Simulation summary

Q: What does LDA on r²SCAN+rVV10 geometries give for a free-standing (101) slab of tetragonal (P42/nmc) ZrO2 with 6 cation layers (indexed on a 3.6 × 3.6 × 5.2 Å cell, with 2 H2O taken up on each face, doped with 1 La for Zr and 1 interstitial H per 45 Å² cell, dopants in the second cation layer) (remark: not checked against measurements)?
A: The energy of solution of hexagonal La2O3 with uptake of H2O and formation of monoclinic ZrO2 is -0.673 eV per La.